Calculated properties

crystal, space group, system, theory, remark, result
"hydroxylated monoclinic HfO2(-111), with 2.3 terminal OH and 2.3 bridging OH per nm²", -, "band of the rock of CH3 bonded to In (the lower in wavenumber of 2 such; 2 modes per cell) at the reacting site after the step O-H* + InMe3 → O-InMe2* + CH4, 1.3 nm² cell", r2SCAN+rVV10, such values missed their lab check in r2SCAN+rVV10; noisy force constants; the product may have lower forms, harmonic vibrational frequency of the band's lowest mode 657 cm⁻¹; ω_harm (highest mode of the band) 670 cm⁻¹
H adsorbed on the Al/Ir-terminated (110) surface of IrAl with 4.9 preadsorbed I atoms per nm², -, slab area 1.02 × 10⁻¹⁴ cm² per cell, RPBE//rev-vdW-DF2, the same calculation in rev-vdW-DF2 missed its lab check on clean surfaces, formation energy referenced to gas-phase H₂ -0.17 eV; adsorption energy penalty vs. the clean surface (positive = weaker binding) 0.34 eV
Co, "Fm3̄m, #225", under [111] uniaxial tensile stress, GGA-PBEsol, this method missed its lab check; the functionals may not fail in the same way; in PBEsol an instability sets in before the peak, "ideal tensile strength (ITS, first local maximum in true stress) 41.2 GPa; ideal strength to Young's modulus ratio 0.100"
amorphous Al2O3 between Mo(110) electrodes with 6.2 more O per nm², -, added C atom (bonded to 1 Al at 1.89 Å and 4 Mo at 2.01 to 2.34 Å; 0.9 Å outside the electrode's outer plane) at C on O's site (0.9 Å outside the electrode's outer plane) in a stack, PBEsol ΔSCF on r2SCAN geometries, "atoms' shifts narrowly missed their lab check; one small model of the interface; the stack has a lower, rebuilt form; includes a wider rearrangement of the stack; atoms move off their sites; the oxide's binding energies are probably too high", "C 1s CEBE (zero at EF, scale calibrated to one measured line) 282.53 eV"